Compound, Case, Method, Remark, Result
the reaction SiI3OC(CH3)(CHC(CH3)(O))* → acac* + SiI3* on Ni/Si-terminated NiSi(010) (axes b < a < c), acac: acetylacetonate, harmonic transition-state theory on rev-vdW-DF2, "this method missed its lab check on barriers; a lower, chelated state may have been missed; it probably has a faster way to split; only an estimate, as no saddle converged", base-10 logarithm of the forward reaction rate constant in s⁻¹ at 200 °C 11.7; base-10 logarithm of the forward reaction rate constant in s⁻¹ at 300 °C 12.0; base-10 logarithm of the forward reaction rate constant in s⁻¹ at 400 °C 12.3
reaction Ru(Me-amd)2(CO)2* → Ru(Me-amd)2(CO)* + CO* on Ru(10-15) precovered with 5.9 CH3 per nm², "1.69 nm² cell, Me-amd: N,N'-dimethylacetamidinate", harmonic transition-state theory on RPBE//rev-vdW-DF2, "the layer rearranges into a higher form than its reference, and a lower one may exist; the saddle has no imaginary mode on a rigid slab; the search may have missed a lower arrangement of the layer; may be too fast, as any rise to the separated fragments isn't counted; the reactant is unbound in this method, so this means little", base-10 logarithm of the forward reaction rate constant in s⁻¹ at 200 °C 8.1; base-10 logarithm of the forward reaction rate constant in s⁻¹ at 300 °C 8.9; base-10 logarithm of the forward reaction rate constant in s⁻¹ at 400 °C 9.5
the reaction RhCl(CO)2* → RhCl(CO)* + CO* on Rh(211) precovered with 7.5 CH3 per nm², 1.07 nm² cell, harmonic transition-state theory on rev-vdW-DF2, "this method missed its lab check on clean surfaces' barriers; the layer rearranges into a higher form than its reference, and a lower one may exist; may be too fast, as any rise to the separated fragments isn't counted", "base-10 logarithm of the forward reaction rate constant in s⁻¹ at 200 °C 8.5; base-10 logarithm of the forward reaction rate constant in s⁻¹ at 300 °C 9.3; base-10 logarithm of the forward reaction rate constant in s⁻¹ at 400 °C 9.9; log10(reaction probability per collision from the gas) at 300 °C, site blocking by the layer ignored 0.0"
the reaction Hf(NH3)CpCl* → HfCpCl* + NH3* on Hf/N-terminated HfN(100), -, harmonic transition-state theory on optB88-vdW//rev-vdW-DF2, the same calculation in rev-vdW-DF2 missed its lab check on barriers, "base-10 logarithm of the forward reaction rate constant in s⁻¹ at 200 °C 11.1; base-10 logarithm of the forward reaction rate constant in s⁻¹ at 300 °C 11.4; base-10 logarithm of the forward reaction rate constant in s⁻¹ at 400 °C 11.6; log10 of the reverse rate constant in s⁻¹ at 300 °C, per site at unit coverages 4.8"
reaction SiH3CH3* → CH3* + SiH3* on Si-terminated tetragonal MoSi2(112) precovered with 6.5 CH3 per nm², periodic surface cell of 1.24 square nanometres, harmonic transition-state theory on rev-vdW-DF2, "this method missed its lab check on clean surfaces' barriers; the surface itself rearranges; the layer rearranges into a lower form than its reference; the layer has a lower arrangement that the search missed; the barrier may be far too high, as the path may not begin at the reactant's lowest pose; counts from the reactant's rearranged layer; the top may be too high, as its layer is in a higher form than the reactant's; may include a further rebuilding of the surface", base-10 logarithm of the forward reaction rate constant in s⁻¹ at 200 °C -20.0; base-10 logarithm of the forward reaction rate constant in s⁻¹ at 300 °C -14.7; base-10 logarithm of the forward reaction rate constant in s⁻¹ at 400 °C -10.9
reaction cyclo[C(C)CHCHCHCH]* → CHCHC(C)CHCH* on Si-terminated HfSi(210) (axes b < c < a), -, harmonic transition-state theory on RPBE//rev-vdW-DF2, -, base-10 logarithm of the forward reaction rate constant in s⁻¹ at 200 °C -2.9; base-10 logarithm of the forward reaction rate constant in s⁻¹ at 300 °C -0.1; base-10 logarithm of the forward reaction rate constant in s⁻¹ at 400 °C 1.9; decadic logarithm of the backward rate coefficient in s⁻¹ at 300 °C 5.2
the reaction Mo(NH3)(PF3)4* → Mo(PF3)4* + NH3* on Mo/N-terminated β-Mo2N(001), -, harmonic transition-state theory on r²SCAN+rVV10//rev-vdW-DF2, the same calculation in rev-vdW-DF2 missed its lab check on barriers; further bonds break past the saddle, base-10 logarithm of the forward reaction rate constant in s⁻¹ at 200 °C 9.5; base-10 logarithm of the forward reaction rate constant in s⁻¹ at 300 °C 10.1; base-10 logarithm of the forward reaction rate constant in s⁻¹ at 400 °C 10.5
reaction Al(C2H5)(Cp)* → Al(C2H5)* + (Cp)* on Al/Ru-terminated RuAl(110), -, harmonic transition-state theory on optB88-vdW//rev-vdW-DF2, "the same calculation in rev-vdW-DF2 missed its lab check on barriers; an adsorbate's ring lies on the surface, and has nearly left its metal", base-10 logarithm of the forward reaction rate constant in s⁻¹ at 200 °C 11.8; base-10 logarithm of the forward reaction rate constant in s⁻¹ at 300 °C 12.1; base-10 logarithm of the forward reaction rate constant in s⁻¹ at 400 °C 12.3
the reaction cyclo[CH2CH2CHCHCH]* → CpH* + H* on Al/Cu-terminated θ-CuAl2(101), -, harmonic transition-state theory on rev-vdW-DF2, this method missed its lab check on barriers, "base-10 logarithm of the forward reaction rate constant in s⁻¹ at 200 °C 6.0; base-10 logarithm of the forward reaction rate constant in s⁻¹ at 300 °C 7.3; base-10 logarithm of the forward reaction rate constant in s⁻¹ at 400 °C 8.3; log10 of the reverse rate constant in s⁻¹ at 300 °C, per site at unit coverages 10.0"
"surface step Al(C₂H₅)₂I* → Al(C₂H₅)I* + C₂H₅* on aluminum/copper-terminated η2-CuAl(001), cell axes b < c < a", -, harmonic transition-state theory on RPBE//rev-vdW-DF2, -, "base-10 logarithm of the forward reaction rate constant in s⁻¹ at 200 °C 11.7; base-10 logarithm of the forward reaction rate constant in s⁻¹ at 300 °C 11.8; base-10 logarithm of the forward reaction rate constant in s⁻¹ at 400 °C 12.0; log10 of the reverse rate constant in s⁻¹ at 300 °C, per site at unit coverages 8.5; log10 of the reaction probability per incident gas molecule at 300 °C -0.7"
reaction Ir(cod)(Cp)* + O* → Ir(cyclo[CCH₂CH₂CHCHCH₂CH₂CH])(Cp)* + OH* on Ir(100), "cod: 1,5-cyclooctadiene", harmonic transition-state theory on rev-vdW-DF2, "this method missed its lab check on barriers; a lower path, on which other bonds change too, may exist; a much lower path may exist", "common logarithm of the rate constant of the forward reaction in s⁻¹ per site, at 200 °C and unit coverages -6.1; common logarithm of the rate constant of the forward reaction in s⁻¹ per site, at 300 °C and unit coverages -2.8; common logarithm of the rate constant of the forward reaction in s⁻¹ per site, at 400 °C and unit coverages -0.5"
dissociation of adsorbed SiH₃Cl into adsorbed SiH₂Cl and adsorbed H on the Si-terminated (011) surface of MnP-type RhSi (b < a < c setting) precovered with 10.1 F per nm², periodic surface cell of 1.58 square nanometres, harmonic transition-state theory on optB88-vdW//rev-vdW-DF2, the same calculation in rev-vdW-DF2 missed its lab check on clean surfaces' barriers; the surface itself rearranges; the layer rearranges into a lower form than its reference; an adsorbed state may be short-lived; the layer has a lower arrangement that the search missed; the saddle has no imaginary mode on a rigid slab; counts from the reactant's rearranged layer; may include a further rebuilding of the surface; the saddle is mainly another motion than the bond's breaking, base-10 logarithm of the forward reaction rate constant in s⁻¹ at 200 °C 10.6; base-10 logarithm of the forward reaction rate constant in s⁻¹ at 300 °C 10.8; base-10 logarithm of the forward reaction rate constant in s⁻¹ at 400 °C 10.9
the reaction cyclo[CH(SiI3)CHCHCHCH]* → cyclo[CH(SiI2)CHCHCHCH]* + I* on Si-terminated Mo5Si3(110), -, harmonic transition-state theory on optB88-vdW//rev-vdW-DF2, the same calculation in rev-vdW-DF2 missed its lab check on barriers; an earlier saddle may be higher, "base-10 logarithm of the forward reaction rate constant in s⁻¹ at 200 °C 9.4; base-10 logarithm of the forward reaction rate constant in s⁻¹ at 300 °C 10.1; base-10 logarithm of the forward reaction rate constant in s⁻¹ at 400 °C 10.6; log10 of the reverse rate constant in s⁻¹ at 300 °C, per site at unit coverages -6.0; log10 of the reaction probability per incident gas molecule at 300 °C 0.0"
CH₂C* dissociation into CHC* and H* on Al-terminated Al₃Ti(110) with 10.7 preadsorbed C atoms per nm², periodic surface cell of 1.4 square nanometres, harmonic transition-state theory on RPBE//rev-vdW-DF2, the surface itself rearranges; the layer rearranges into a lower form than its reference; the layer has a lower arrangement that the search missed; counts from the reactant's rearranged layer; may include a further rebuilding of the surface, base-10 logarithm of the forward reaction rate constant in s⁻¹ at 200 °C 6.6; base-10 logarithm of the forward reaction rate constant in s⁻¹ at 300 °C 7.7; base-10 logarithm of the forward reaction rate constant in s⁻¹ at 400 °C 8.5
the reaction TaBr5* → TaBr4* + Br* on Al-terminated Al3Ta(110) precovered with 5.0 C2H5 per nm², 1.4 nm² cell, harmonic transition-state theory on RPBE//rev-vdW-DF2, "the layer rearranges into a higher form than its reference, and a lower one may exist; may be too fast, as any rise to the separated fragments isn't counted; the reactant is unbound in this method, so this means little", base-10 logarithm of the forward reaction rate constant in s⁻¹ at 200 °C 0.0; base-10 logarithm of the forward reaction rate constant in s⁻¹ at 300 °C 2.2; base-10 logarithm of the forward reaction rate constant in s⁻¹ at 400 °C 3.8
the reaction SiH2Cl2* → SiHCl2* + H* on Si-terminated Mo3Si(110) precovered with 8.9 Cl per nm², 1.35 nm² cell, harmonic transition-state theory on r²SCAN+rVV10//rev-vdW-DF2, "the same calculation in rev-vdW-DF2 missed its lab check on clean surfaces' barriers; it may split as it lands; the barrier may be too low, as DFT didn't follow the whole path", base-10 logarithm of the forward reaction rate constant in s⁻¹ at 200 °C -10.6; base-10 logarithm of the forward reaction rate constant in s⁻¹ at 300 °C -6.9; base-10 logarithm of the forward reaction rate constant in s⁻¹ at 400 °C -4.3
reaction SiN(CH3)2* + H* → HN(CH3)2* + Si* on Si-terminated ZrSi2(021) (axes c < a < b), -, harmonic transition-state theory on rev-vdW-DF2, "this method missed its lab check on barriers; the saddle is only one stage's, and another may be higher; DFT didn't follow the whole path", "common logarithm of the rate constant of the forward reaction in s⁻¹ per site, at 200 °C and unit coverages -6.1; common logarithm of the rate constant of the forward reaction in s⁻¹ per site, at 300 °C and unit coverages -2.9; common logarithm of the rate constant of the forward reaction in s⁻¹ per site, at 400 °C and unit coverages -0.7; log10 of the reverse rate constant in s⁻¹ at 300 °C, per site at unit coverages 3.7"
(CH₃)₂NNH₂(a) → N(CH₃)₂(a) + NH₂(a) on bromine-precovered molybdenum (110) at 5.3 Br nm⁻², periodic surface cell of 1.12 square nanometres, harmonic transition-state theory on RPBE//rev-vdW-DF2, "the layer rearranges into a higher form than its reference, and a lower one may exist; may be too fast, as any rise to the separated fragments isn't counted; the reactant is unbound in this method, so this means little", base-10 logarithm of the forward reaction rate constant in s⁻¹ at 200 °C 8.4; base-10 logarithm of the forward reaction rate constant in s⁻¹ at 300 °C 9.3; base-10 logarithm of the forward reaction rate constant in s⁻¹ at 400 °C 9.9
reaction PtO(Cp)* → Pt(Cp)* + O* on Pt(111), -, harmonic transition-state theory on RPBE//rev-vdW-DF2, "an adsorbate's ring lies on the surface, and has nearly left its metal", base-10 logarithm of the forward reaction rate constant in s⁻¹ at 200 °C 11.0; base-10 logarithm of the forward reaction rate constant in s⁻¹ at 300 °C 11.5; base-10 logarithm of the forward reaction rate constant in s⁻¹ at 400 °C 11.8
the reaction SiClF* → SiF* + Cl* on Co/Si-terminated CoSi2(110), -, harmonic transition-state theory on optB88-vdW//rev-vdW-DF2, the same calculation in rev-vdW-DF2 missed its lab check on barriers, "base-10 logarithm of the forward reaction rate constant in s⁻¹ at 200 °C 7.7; base-10 logarithm of the forward reaction rate constant in s⁻¹ at 300 °C 8.6; base-10 logarithm of the forward reaction rate constant in s⁻¹ at 400 °C 9.2; log10 of the reverse rate constant in s⁻¹ at 300 °C, per site at unit coverages 6.7"
reaction Co(tmeda)(C2H4)* → Co(C2H4)* + tmeda* on Co(0001), tmeda: tetramethylethylenediamine, harmonic transition-state theory on rev-vdW-DF2, "this method missed its lab check on barriers; the barrier may be too low, as DFT didn't follow the whole path", "base-10 logarithm of the forward reaction rate constant in s⁻¹ at 200 °C 1.5; base-10 logarithm of the forward reaction rate constant in s⁻¹ at 300 °C 3.5; base-10 logarithm of the forward reaction rate constant in s⁻¹ at 400 °C 5.0; log10 of the reverse rate constant in s⁻¹ at 300 °C, per site at unit coverages 4.7"
the reaction Ni(CO)4* → Ni(CO)3* + CO* on Al/Ni-terminated NiAl(110) precovered with 2.1 CH3CH(CH2)CH3 per nm², 0.94 nm² cell, harmonic transition-state theory on r²SCAN+rVV10//rev-vdW-DF2, "the same calculation in rev-vdW-DF2 missed its lab check on clean surfaces' barriers; an adsorbed state may be short-lived; no saddle, as the path falls straight to the products; may be too fast, as any rise to the separated fragments isn't counted", base-10 logarithm of the forward reaction rate constant in s⁻¹ at 200 °C 13.0; base-10 logarithm of the forward reaction rate constant in s⁻¹ at 300 °C 13.1; base-10 logarithm of the forward reaction rate constant in s⁻¹ at 400 °C 13.1
the reaction Zr(CH3CH(CH2)CH3)Cp2Cl* → Zr(CH3C(CH2)CH3)Cp2Cl* + H* on Al-terminated D023-ZrAl3(110), -, harmonic transition-state theory on RPBE//rev-vdW-DF2, -, "base-10 logarithm of the forward reaction rate constant in s⁻¹ at 200 °C 1.4; base-10 logarithm of the forward reaction rate constant in s⁻¹ at 300 °C 3.4; base-10 logarithm of the forward reaction rate constant in s⁻¹ at 400 °C 4.9; log10 of the reverse rate constant in s⁻¹ at 300 °C, per site at unit coverages 7.2"
reaction Sc(Me-amd)Cp2* → Sc(Me-amd)(Cp)* + (Cp)* on Al/Sc-terminated Al3Sc(111) precovered with 6.9 H per nm², "2.03 nm² cell, Me-amd: N,N'-dimethylacetamidinate", harmonic transition-state theory on RPBE//rev-vdW-DF2, "the search may have missed a lower arrangement of the layer; the barrier may be far too high, as the top wasn't joined to the reactant; no saddle, as the path falls straight to the products; may be too fast, as any rise to the separated fragments isn't counted; the reactant is unbound in this method, so this means little", base-10 logarithm of the forward reaction rate constant in s⁻¹ at 200 °C -2.2; base-10 logarithm of the forward reaction rate constant in s⁻¹ at 300 °C 0.1; base-10 logarithm of the forward reaction rate constant in s⁻¹ at 400 °C 1.7